1. amorphous ternary oxide containing gallium and zinc in a mole ratio of 2 to 1, O atom (bonded to 2 Ga and 1 Zn; 3.42 Å from the defect) at an O vacancy holding one H (charge -1; as H on metal; the missing O was bonded to 2 Ga and 1 Zn; nearest metals Ga at 1.4 Å, Zn at 1.5 Å, Ga at 2.1 Å, Zn at 3.1 Å and Ga at 3.3 Å): HSE06 on r2SCAN geometries (remark: such values missed their lab check; a learned potential made the glass; metals trap two of the electrons, and in HSE06 such forms are almost never as stable as charge +1) nuclear quadrupole coupling constant C_Q of ¹⁷O 5.67 MHz
2. a-InGaZnO (In:Ga:Zn = 1:2:1), O atom (bonded to 1 In and 2 Ga; 3.59 Å from the defect) at interstitial H (charge +1; as a hydroxyl; nearest metals Zn at 2.4 Å, Ga at 2.4 Å, In at 2.4 Å, Ga at 2.8 Å and In at 2.8 Å): HSE06 on r2SCAN geometries (remark: such values missed their lab check; a learned potential made the glass) nuclear quadrupole coupling constant C_Q of ¹⁷O 6.58 MHz
3. a-InGaZnO (In:Ga:Zn = 1:1:2), O atom (bonded to 1 Ga and 2 Zn; 1.86 Å from the defect) at an O vacancy holding two H (charge +2; as one H on metal and a hydroxyl; the missing O was bonded to 2 In and 2 Zn; nearest metals Zn at 1.8 Å, In at 2.1 Å, In at 2.4 Å, Zn at 3.0 Å and Ga at 3.4 Å): HSE06 on r2SCAN geometries (remark: such values missed their lab check; a learned potential made the glass) nuclear quadrupole coupling constant C_Q of ¹⁷O 5.60 MHz
4. amorphous In-Ga-Zn oxide (In:Ga:Zn = 2:3:1), O atom (bonded to 1 In and 2 Ga; 2.55 Å from the defect) at interstitial H (charge +1; as a hydroxyl; nearest metals Ga at 2.6 Å, In at 2.6 Å, Ga at 2.7 Å, In at 2.8 Å and In at 3.0 Å): r2SCAN (remark: such values missed their lab check; a learned potential made the glass) nuclear quadrupole coupling constant C_Q of ¹⁷O 4.44 MHz, η_Q 0.70